{"formula": "CuPdPtCo₂Si", "sg": "No. 25", "case": "1:1 superlattice", "xc": "DFT-PBEsol", "average distance from Cu to its 8 nearest neighbors [Å]": 2.414}
{"formula": "Al₄IrCu", "sg": "No. 59", "case": "2:2 superlattice", "xc": "DFT-r2SCAN", "average distance from Cu to its 8 nearest neighbors [Å]": 2.513}